{"formula": "VMoTe4", "sg": "P-6m2, no. 187", "case": "uniaxial ε_[1-100] = -4.5%, ε_⊥ = 0", "xc": "PBEsol+DMFT", "largest screened d-shell local moment in the paramagnetic phase [μ_B]": 0.751, "highest instantaneous on-site magnetic moment of the d electrons [μ_B]": 2.007, "m*/m_band": 1.665}
{"formula": "KSbS2", "sg": "C2/c", "case": "-0.75% uniaxial strain along [010]", "xc": "r2SCAN", "remark": "without LO-TO splitting", "maximum zone-center phonon frequency (no LO-TO splitting) [cm^-1]": 334}